Calculated properties

| Compound | Symmetry | Case | Theory | Remark | Result |
|---|---|---|---|---|---|
| single adatom of Mo on Ru(0001) with one quarter of its top-layer sites taken by Sn | - | - | r2SCAN+rVV10 | not checked against measurements; the slab's magnetism may be an artefact; the added element's arrangement is assumed | surface migration energy by the hopping mechanism, easiest direction 1.650 eV; exchange diffusion barrier with a surface atom 1.875 eV |
| the reaction CO2* → CO* + O* on Si-terminated PtSi(011) (axes b < a < c) | - | - | harmonic transition-state theory on optB88-vdW//rev-vdW-DF2 | the same calculation in rev-vdW-DF2 missed its lab check on barriers | log10 k_fwd (s⁻¹) at 200 °C 10.8; log10 k_fwd (s⁻¹) at 300 °C 11.3; log10 k_fwd (s⁻¹) at 400 °C 11.7; log10 of the fraction of gas-phase collisions with the surface that lead to reaction at 300 °C -0.4 |
| diamond cubic Si | - | Zn_Si, charge -1, spin 1/2, about Cs symmetry, nucleus: Si with 4 Si at 2.36 Å, 7.73 Å from the atom with the most spin, mean of 2 alike | HSE | - | atomic spin population (Voronoi partitioning) 0.012 electrons; atomic s spin population ρ_s (PAW sphere) 0.001 electrons; p-orbital spin population in the atom's PAW sphere 0.005 electrons; d-orbital spin population in the atom's PAW sphere 0.001 electrons |
| Al | Fm-3m | free-standing 0.69 nm thick (111) film, 3 atomic layers, with 7.3 H atoms/nm² adsorbed in an ordered layer on the top face, 300 K, current along [10-1] | PBEsol on rescaled r2SCAN geometries | not checked against measurements | ballistic conductance divided by width (G_b/W) 7.91 G₀/nm; ballistic electrical conductance divided by cross-section area 0.881 ×10¹⁵ S/m²; (G_bal/A)/(G_bal/A)_bulk 0.605; conductivity ratio σ/σ_bulk assuming equal, constant relaxation times 0.387; ballistic conductance ratio G/G_clean (same crystallographic direction) 0.715 |
| gas-phase reaction Ti(C5Me5)(NEt2)3 → Ti(C5Me5)(NEt2)2 + NEt2 | - | - | a collision-limit estimate on ωB97M(2)//PBE0-D3(BJ) | not checked against measurements | log10 of an upper bound on the high-pressure rate constant in s⁻¹ at 200 °C -6.5; log10 of an upper bound on the high-pressure rate constant in s⁻¹ at 300 °C -1.6; log10 of an upper bound on the high-pressure rate constant in s⁻¹ at 400 °C 1.9 |
| amorphous indium gallium zinc oxide with an atomic ratio of In:Ga:Zn = 3:1:2 | - | In atom (bonded to 6 O at 2.07 to 2.62 Å), melt-quench model no. 6, without defects | r²SCAN | such values missed their lab check, which had only other elements; a learned potential made the glass | ¹¹⁵In quadrupolar coupling constant C_Q -210 MHz; asymmetry parameter η of the electric field gradient tensor 0.85 |
| bare Pt(111) substrate | - | ordered monolayer of the thiol C12H10S (R-SH → RS* + ½ H2, R = biphenyl-4-yl) | optB88-vdW on rev-vdW-DF2 geometries | this kind of calculation missed its lab check | most favourable monolayer density in terms of energy per molecule (of 3.75, 4.28 and 5) 3.75 molecules/nm² |
| gaseous LaCl3(OH2) | - | name: aquatrichlorolanthanum | ωB97M-V//ωB97X-D3(BJ) | - | Cl 3p AO contribution to the ionized MO (vertical ionization) 96 %; root-mean-square radius of the orbital emptied on vertical ionisation 2.5 Å |